Computed values

Within r2SCAN, the (1 1 0) Ba$_2$MgSeO$_6$ surface in Fm-3m (11.2 Å film) is found to have a calculated direct band gap of 1.439 eV.
Pt substituting for Ni in TiNiP in Pnma (1 in 8) was studied in r²SCAN+rVV10, where its electronic density of states near the Fermi level (within about 0.4 eV) equals 0.628 states/eV per atom.
Within PBEsol, the (001) surface of KGeTe3 in P-1 (6.5 Å film) is found to have an ionisation energy of 3.90 eV.
A (111)-oriented slab of Rb$_2$ZrBr$_6$ (about 12 Å thick (on the ordered crystal's own axes), with K for the outermost Rb) was studied in vdW-DF3-opt1, where its E$_{vac}$ − E$_{CBM}$ equals 3.85 eV.
The (11-20) surface of Zr4GeC2As in P-6m2 (5.0 Å film) was studied in r²SCAN+D3(BJ), where its vacuum work function equals 3.45 eV.
ordered BaAl$_{1.5}$Ga$_{0.5}$Se$_4$ in Pm was studied in HSE06, where its calculated energy gap equals 3.63 eV.
Neutral Sc$_{Sb}$ in ScPd$_5$Sb in P4/mmm (28-atom cell) was studied in r2SCAN, where its electronic density of states near the Fermi level (within about 0.4 eV) equals 0.245 states/eV per atom.
Neutral V$_{O}$ (4-fold site) in BaMnS$_2$O$_8$ in R-3 (36-atom cell, from the pure elements) was studied in r²SCAN+rVV10 (remark: doubtful: it includes the strain energy of another functional's geometry), where its formation energy E$_f$ equals 3.30 eV.